We ran r2SCAN+rVV10 on WTeSe [Cm] and found that its heat of formation is -0.32 eV/atom.

We ran r2SCAN+rVV10 on RbTaSe3 [C2/m] (no spin) and found that its heat of formation is -1.07 eV/atom.

When TcClF₃ [P4̄n2, no. 118] is calculated with r2SCAN, the heat of formation is -2.00 eV/atom.

We ran r2SCAN on Li2FeGaO4 [Pmn21] and found that its heat of formation is -2.04 eV/atom.

When arcanite (potassium sulphate) is calculated with r2SCAN+rVV10, the heat of formation is -2.10 eV/atom. In experiments on it, the formation enthalpy is -2.1288 eV/atom (arcanite, 298 K).

We ran r2SCAN on NaScCl₃ [Fddd, no. 70] and found that its heat of formation is -2.09 eV/atom.

When K₂ZnTe₂ [I4/mmm, no. 139] is calculated with r2SCAN, the heat of formation is -0.87 eV/atom.

We ran r2SCAN on Ho3Au4Sb4 [I-42m] and found that its heat of formation is -0.78 eV/atom.

We ran PBE on Mn₂RhPt₂ [I4mm, no. 107] and found that its heat of formation is -0.33 eV/atom.

When CsMoF4 [P1] is calculated with r2SCAN, the heat of formation is -2.77 eV/atom.

When SrZnOSe [R3m, no. 160] is calculated with r2SCAN+rVV10, the heat of formation is -2.01 eV/atom.

When YFe₇Al₅ [Imm2, no. 44] is calculated with PBE, the heat of formation is -0.31 eV/atom.

We ran r2SCAN on YOs2B3 [Cmcm] and found that its heat of formation is -0.47 eV/atom.

We ran r2SCAN+U on Rb₃Mo₂F₉ [R3m, no. 160] and found that its heat of formation is -2.90 eV/atom.

We ran r2SCAN on boron phosphate (BPO₄) [Cc, no. 9] and found that its heat of formation is -2.47 eV/atom.

We ran r2SCAN+rVV10 on CsCuWSe₄ [I4̄, no. 82] and found that its heat of formation is -0.73 eV/atom.

We ran r2SCAN on Gd₃Pt₁₃Pb₂ [Imm2, no. 44] and found that its heat of formation is -0.75 eV/atom.

We ran r2SCAN+U on NiTeO4 [P-421m] and found that its heat of formation is -1.20 eV/atom.

We ran r2SCAN on titanium niobium oxide (TiNb₂O₇) [Cm, no. 8] and found that its heat of formation is -3.01 eV/atom.

When AcHCl2 [P63/mmc] is calculated with HSE06, the heat of formation is -2.03 eV/atom.

We ran r2SCAN on CsRbCu2O2 [Immm] and found that its heat of formation is -1.06 eV/atom.

When TlSrPbTaO₆ [P2₁, no. 4] is calculated with r2SCAN, the heat of formation is -2.23 eV/atom.

When Sc2Ti2Fe2P3 [Amm2] is calculated with r2SCAN, the heat of formation is -1.04 eV/atom.

When lead selenide (PbSe) [P6₃/mmc, no. 194] is calculated with r2SCAN+rVV10, the heat of formation is -0.57 eV/atom. Experiment gives PbSe (cubic, Fm-3m) a formation enthalpy of -103 kJ/mol.